DFT results

We ran PBEsol on Co1 Ir1 Ni5 (No. 107) and found that its ΔE_f is 0.05 eV atom⁻¹.